According to r²SCAN+U, CoZnAgF₆ [Cc] has a distance to the next valence band of its spin of 0.00 eV. According to r²SCAN+U, CoCuLaBaO₅ [P4mm] has a distance to the next valence band of its spin of 0.52 eV. According to r²SCAN+U, Mn₃OF₅ [P1] has a distance to the next valence band of its spin of 0.07 eV. According to r²SCAN, Ti₂CuO₅ [C2/c] has a distance to the next valence band of its spin of 0.44 eV. At the r²SCAN+U level, nickel fluoride (NiF₂) [Pbcn] shows a distance to the next valence band of its spin of 0.00 eV. At the r²SCAN level, Na2PbNpS4 [P2/m] shows a distance to the next valence band of its spin of 0.21 eV. At the r²SCAN level, ordered K₀.₅Li₀.₅HgF₄ [P-1] shows a distance to the next valence band of its spin of 0.00 eV. At the r²SCAN+U level, NiLuCsO₃ [Cmcm] shows a distance to the next valence band of its spin of 0.10 eV. At the r²SCAN+U level, Mn₂O₄H [Pmc2₁] shows a distance to the next valence band of its spin of 0.43 eV. At the r²SCAN+U level, CoBaF₅ [C2/m] shows a distance to the next valence band of its spin of 0.23 eV. At the r²SCAN+rVV10 level, C12H17ClN3O6 [Fdd2] shows a distance to the next valence band of its spin of 1.47 eV. According to r²SCAN+rVV10, C₂₂H₃₆CuN₆O₁₂ [P-1] has a distance to the next valence band of its spin of 0.30 eV and a distance to the valence top of the other spin of 0.28 eV. According to r²SCAN+U+rVV10, MnCd₂NaBr₈ [P2/m] has a distance to the next valence band of its spin of 0.00 eV. At the r²SCAN level, NaTiVS4 [Cm] shows a distance to the next valence band of its spin of 0.03 eV. At the r²SCAN+U level, Ti₂MnBa₃O₉ [P-3m1] shows a distance to the next valence band of its spin of 0.00 eV. According to r²SCAN+rVV10, TcCaCl₆ [C2/m] has a distance to the next valence band of its spin of 0.01 eV.